RPBE//rev-vdW-DF2 predicts that Mo(CH3NCH2)(N(CH3)2)3 adsorbed on Si-terminated Mo5Si3(110) (remark: the same calculation in rev-vdW-DF2 missed its lab check) has a formation energy relative to Mo(s), CH₄(g), NH₃(g) and H₂(g) of 11.72 eV. PBEsol at r²SCAN's lattice predicts that Al on Si's site next to C on Si's site in diamond cubic Si in Fd-3m (charge -1, C3v symmetry) has a C–Si separation averaged over 3 neighbours of the defect's carbon atom (64-site supercell, single-k-point sampling) of 1.975 Å and an Al–C bond length at the defect (64-site supercell, single k-point) of 2.090 Å. CCSD(T)//ωB97X-D3(BJ) predicts that the H-loss channel forming BBr₂⁻ in DEA to gaseous BHBr₂ (remark: not checked against measurements) has a reaction threshold energy from thermochemistry at 0 K of 2.68 eV. hybrid DFT (HSE06) gives tetragonal (P42/nmc) ZrO2 with Sr on 6.25% of the cation sites and compensating vacancies on 3.12% of the O sites, with the dopants filling adjacent cation planes in turn, normal to the polar phase's b axis (stress-free, Zr30Sr2O62 cell) (remark: the same calculation in r2SCAN+rVV10 missed its lab check) a ⟨ε^S⟩, static relative permittivity of 36.4, a minimum principal static dielectric constant (clamped, constant strain) of 32.1, a middle principal static relative permittivity at fixed strain of 38.3 and a largest principal static ε_r at constant strain of 38.8.